Computed values

Crystal; System; Method; Remark; Quadrupole coupling C_Q of ¹⁷O [MHz]
low-density a-InGaZnO4 model with ρ = 5.53 g·cm⁻³; "O atom (bonded to 1 Ga and 2 Zn; 3.29 Å from the defect) at an O vacancy holding two H (charge 0; as two H on metals; the missing O was bonded to 1 Ga and 2 Zn; nearest metals Zn at 1.7 Å, Ga at 2.2 Å, Zn at 2.6 Å, Zn at 3.3 Å and Ga at 3.7 Å)"; LAK on r2SCAN geometries; "such values missed their lab check; a learned potential made the glass; includes a lasting rearrangement of the glass"; 5.35